Calculated properties

B4 Ga3 Gd1 O12 [R32] by MACE-MPA-0 (machine-learned potential) => E_f -2.52 eV atom⁻¹
MgCdGa4O8 (magnesium cadmium gallium oxide) [F-43m] by PBEsol (remark: doubtful: it includes the strain energy of another functional's geometry) => E_f -1.96 eV atom⁻¹
moissanite-6H (SiC) by rVV10 => E_f -0.26 eV atom⁻¹ [expt.: formation enthalpy -65.2 kJ/mol (6H, 298 K)]
CuMnSb (copper manganese antimonide) [I-4m2] by PBE => E_f 0.09 eV atom⁻¹
LaYLu2O6 [P4/mmm] by r²SCAN => E_f -3.24 eV atom⁻¹
Mo1 S2 Te2 Ti1 [P3m1] by PBE+D3(BJ) => E_f -0.75 eV atom⁻¹
Ga1 O4 P1 [I-4] by r²SCAN => E_f -2.31 eV atom⁻¹ [expt.: Ga1 O4 P1 (trigonal, P3121): formation enthalpy -1413 kJ/mol]
PtNiGe (platinum nickel germanide) [P63/mmc] by PET-OMat-S (machine-learned potential) => E_f -0.25 eV atom⁻¹
intermetallic NiCu3Al4 [P4/mmm] by PBEsol => E_f -0.32 eV atom⁻¹
Fe1 O4 Se1 [Cmcm] by r²SCAN (remark: not the ground state; doubtful: it includes the strain energy of another functional's geometry) => E_f -0.89 eV atom⁻¹
LiBiO2 (lithium bismuth oxide) [R-3m] by PBEsol => E_f -1.34 eV atom⁻¹
Li5V4O8 (lithium vanadium oxide) [F-43m] by PBE (remark: not the ground state) => E_f -2.09 eV atom⁻¹